Calculated properties

- InAs (F-43m) with B on 1.56% of the In sites (2.8×10²⁰ cm⁻³), periodic array of neutral dopants, at the undoped r2SCAN+rVV10 lattice, site symmetry -43m: DFT (r2SCAN) (remark: not checked against measurements) mean bond distance between the boron atom and its first neighbours 2.190 Å, B off-center displacement 0.00 Å, average bond length of the replaced host atom before doping 2.634 Å